Computed values

Calculations on Cu₂YLa (Fm-3m, No. 225) with TM yield a density of states within about 0.4 eV of the Fermi energy of 0.926 states/eV per atom.

Calculations on a Co_V center in D022 vanadium trialuminide (I4/mmm, No. 139) (1/9 substitution) with LDA yield a density of states within about 0.4 eV of the Fermi energy of 0.328 states/eV per atom.

Calculations on the Zn₃RhCa₂ (10-10) surface (P6₃/mmc, No. 194) (film 4.6 angstroms in thickness) with GGA-PBEsol yield a density of states within about 0.2 eV of the Fermi energy of 0.690 states/eV per atom.

With r2SCAN+SOC, we obtain for HfTaS2Se2 (Cm) (remark: doubtful: it includes the strain energy of another functional's geometry) a ΔEf of -1.34 eV/atom.